Computed values

At the HISS level, a germanium dangling bond with two Si back-bonds and one Ge back-bond near the SiO2/Si0.5Ge0.5(001) interface, Si0.5Ge0.5 relaxed (0.5 Å into the Si0.5Ge0.5 from interface 2, total charge +1, reaction: Ge-H → bare Ge + H in a nearby bond) (remark: one path at one site in one model; the same calculation in HSE06 missed its lab check) shows an energy of the transition state relative to the neutral passivated site alone and a hole at the valence-band edge of Si0.5Ge0.5 of 2.56 eV.